## GaCl3 adsorbed on fluorinated monoclinic HfO2(-111), with 18.3 F per nm², coverage 0.76 per nm², intact
rev-vdW-DF2//r2SCAN+rVV10 results
remark: not checked against measurements; counts from the monomer, though the vapour can be largely dimers; the surface is metastable, as it has a lower form; a bond of the surface opens
E_slab+ads − E_slab − E_ads,free: -0.67 eV

## Sn-doped stepped Rh(211) (one dopant atom on the Rh site 0.7 Å below the surface)
rev-vdW-DF2 results
remark: this method missed its lab check on pure metals
E_f(Sn_Rh) with μ_Sn from solid α-Sn and μ_Rh from solid Rh: -2.04 eV
segregation energy ΔE_seg referenced to a like site 4.5 Å beneath the surface (negative values favour this site): -1.69 eV

## thermal ALD of Ru on Ru(0001) from Ru(EtCp)(dmpd), then O3, then H2, doses: 10 Pa for 2 s then 100 Pa for 10 s then 100 Pa for 10 s, with 5 s purges, dmpd: 2,4-dimethylpentadienyl
a mean-field microkinetic model on RPBE//rev-vdW-DF2 (worse than guessing on published processes) results
remark: this model missed its lab check; the model has no sink for the precursor's carbon, so any that stays limits growth; no growth of Ru; that may be false, as this functional puts deposition too far uphill
net Ru growth per cycle at 200 °C: 0.00 atoms/nm²
net Ru growth per cycle at 300 °C: 0.00 atoms/nm²

## dissociative electron capture by TaF₃(NH₂) in the gas phase giving TaF₃ + NH₂⁻
B2GP-PLYP-D3(BJ)//ωB97X-D3(BJ) results
remark: not checked against measurements
thermochemical threshold at 0 K: 3.07 eV

## InMe2(OiPr) adsorbed on bare Cu(111), coverage 0.67 × 10¹⁴ cm⁻², molecular state
vdW-DF2 results
remark: the same calculation in r2SCAN+rVV10 missed its lab check; counts from the monomer, though the vapour can be largely dimers; at best metastable, as a reacted form is lower in r2SCAN+rVV10
E_slab+ads − E_slab − E_ads,free: -1.22 eV

## α-cristobalite SiO2(101) with 4.9 single silanols per nm², band of the bend of OH bonded to Si (the 3rd highest in wavenumber of 3 such; 3 modes per cell) at the reacting site after the step O-H* + Si(nPr)(OMe)3 → O-Si(nPr)(OMe)2* + MeOH, 1.6 nm² cell
rev-vdW-DF2 results
remark: such values missed their lab check in r2SCAN+rVV10; the product may have lower forms
harmonic band position averaged over modes with intensities as weights: 915 cm⁻¹

## an isolated pair of neutral Cs and Tl atoms, lowest electronic state found, relative to the separate atoms
scalar-relativistic r2SCAN results
remark: not checked against measurements
E_int at R = 0.9 Å: 601.7 eV
E_int at R = 1 Å: 382.8 eV
E_int at R = 1.1 Å: 247.6 eV

## aqueous [Pb(NH₃)₂(H₂O)₂]²⁺ ion, distorted seesaw, singlet
ωB97M-V/SMD//B3LYP-D4 with no outer waters results
IAO charge on Pb: 1.30 e
IAO fragment charge averaged over the NH3 ligands: 0.23 e
mean IAO charge of the aqua ligands: 0.11 e
intrinsic atomic orbital (IAO) charge of the most positive hydrogen: 0.427 e

## low-density amorphous structure of InGaZnO₄ at 4.75 grams per cubic centimetre, In atom (bonded to 5 O and 1 H; to 5 O without the defect; 2.21 Å from the defect) at interstitial H (charge -1; as H on metal; nearest metals Ga at 1.6 Å, In at 2.2 Å, Zn at 3.5 Å, Zn at 3.8 Å and In at 4.0 Å)
HSE06 on r2SCAN geometries results
remark: such values missed their lab check, which had only other elements; a learned potential made the glass; usually not the lowest form at this charge
C_Q(¹¹⁵In): 230 MHz

## pre-reaction complex of the gas-phase ligand exchange SiH₃N(CH₃)₂ + AlI₃ → SiH₂IN(CH₃)₂ + AlHI₂, singlet state
ωB97M-V//ωB97X-D3(BJ) results
remark: not checked against measurements
H − H(separated reactants) at 298 K: -147.0 kJ mol⁻¹

## Sn–Ba pair (neutral atoms, isolated), pair energy minus the sum of the isolated-atom energies, lowest state found
scalar-relativistic r2SCAN results
remark: not checked against measurements
E_int at R = 2.4 Å: 0.283 eV
E_int at R = 2.6 Å: -0.907 eV
E_int at R = 2.8 Å: -1.470 eV

## amorphous Al₂O₃ with 7.2×10¹⁴ OH/cm², reaction O-[C6H15Si]* + MoCl5 → O-MoCl4* + [C6H15Si]Cl at a full inhibitor layer of butyl(dimethylamino)dimethylsilane (bound by SiMe2(nBu)(NMe2) + H* → SiC6H15* + C2H7N; 2.7 per nm²), 1.11 nm² surface unit cell, gas-phase pressure of 10 Pa
transition-state theory on rev-vdW-DF2//r2SCAN+rVV10 results
remark: not checked against measurements; an unconfirmed saddle; one patch of a glass that a learned potential made; the separated products may be too high; the slab has a lower form; with estimated vibrations
log10 of the net rate per site in s⁻¹ at 250 °C, ignoring competing reactions: -15.3
log10 of the net rate per site in s⁻¹ at 400 °C, ignoring competing reactions: -12.4
log10 of the net rate per site in s⁻¹ at 550 °C, ignoring competing reactions: -10.6

## gas-phase electron-impact dissociative ionization e + COS → CO⁺ + S + 2e
B2GP-PLYP-D3(BJ)//ωB97X-D3(BJ) results
remark: not checked against measurements
thermochemical threshold at 0 K: 17.24 eV

## isolated silver atom on a free-standing hexagonal BN monolayer with a single boron vacancy
HSE06+rVV10 on r2SCAN+rVV10 geometries results
remark: not checked against measurements; assumes that the spin changes freely; leaving the opening costs more
cross-layer diffusion barrier starting at the landing site: 1.39 eV

## Sr₂TiO₄ member of the Ruddlesden-Popper homologous series, (001)-oriented film, in-plane lattice constants fixed to those of LaNiO₃, space group I4/mmm
r2SCAN+rVV10 results
remark: not checked against measurements
strain energy with respect to the stress-free structure: 59.5 meV per formula unit
average biaxial stress (+ tensile, − compressive): -5.8 GPa
biaxial strain (positive = tensile): -1.81 %

## V_O defect in amorphous In-Ga-Zn oxide, In/Ga/Zn = 1/1/4, 156-atom cell, configuration 2
r2SCAN + transition-state theory results
remark: a learned potential made the glass; not checked against measurements; corrected for the glass's own relaxation
activation energy for defect diffusion (charge +2, 100–400 °C): 1.30 eV
log10 of the diffusion pre-exponential factor D_0 in cm²/s, charge state +2, 100 to 400 °C: 0.5

## gas-phase dissociation GaMeCl⁺ → GaCl⁺ + CH3
ωB97M-V//ωB97X-D3(BJ) results
remark: not checked against measurements
fragmentation energy at 0 K: 3.77 eV

## gas-phase reaction SbEtCl2 → SbCl2 + Et
ωB97M-V//PBE0-D3(BJ) results
bond dissociation enthalpy (BDE) at 298 K: 234.4 kJ mol⁻¹
ΔG_rxn at 298 K and 1 bar: 178 kJ mol⁻¹
ΔG_rxn at 500 K and 1 bar: 140 kJ mol⁻¹
ΔG_rxn at 700 K and 1 bar: 101 kJ mol⁻¹

## La- and H-doped o-ZrO₂ (Pca2₁), La on 6.25% of cation sites and H on 3.12% of anion sites, 0 GPa, Zr₃₀La₂O₆₂H₂ quasirandom supercell, single configuration, single domain, 1-axis on the long axis, 3-axis on the polarization vector as defined from cubic fluorite
LDA results
remark: not checked against measurements
stiffness coefficient C44: 84 GPa
stiffness coefficient C55: 85 GPa
stiffness coefficient C66: 116 GPa

## amorphous Al2O3 on ZnO(11-20), O atom (bonded to 3 Al at 1.78 to 1.88 Å; 5.8 Å into the amorphous Al2O3 from the interface) in a stack
HSE06 results
remark: one small model of the interface
ground-state intrinsic atomic orbital (IAO) charge on the oxygen atom: -0.89 e

## gas-phase dissociation InH2(tBu)⁺ → InH(tBu)⁺ + H
ωB97M-V//ωB97X-D3(BJ) results
remark: not checked against measurements
fragmentation energy at 0 K: 1.45 eV

## gas-phase dissociative electron attachment e⁻ + CH2Ph → C7H6 (SMILES [CH]c1ccccc1) + H⁻, parent molecule: benzyl radical
PBE0-D3(BJ)//ωB97X-D3(BJ) results
remark: not checked against measurements; a ground state's spin is unsure
thermochemical threshold at 0 K: 4.01 eV

## diamond cubic silicon, C_Si-Zn_Si associate, charge -1, spin 1/2, about Cs symmetry, nucleus: Si with 4 Si at 2.36 to 2.37 Å, 3.88 Å from the atom with the most spin, mean of 2 alike
HSE06 results
remark: the isotropic part lacks core polarization
²⁹Si principal hyperfine coupling constant (smallest in magnitude): -5.43 MHz
median-magnitude eigenvalue of A(²⁹Si): -5.52 MHz
silicon-29 hyperfine interaction along the principal axis of strongest coupling: -12.6 MHz

## polar orthorhombic (Pca21) HfO2 with Y on 6.25% of the cation sites, compensating vacancies on 1.56% of the O sites and uncompensated vacancies on 1.56% of the O sites, stress-free, one quasi-random Hf30Y2O62 cell, uniform polarization reversal with the polar and spacer layers swapping roles
r2SCAN+rVV10 results
average anion displacement during polarization switching, measured against the cations: 0.549 Å
effective charge per anion over the polarisation reversal path: -2.07 e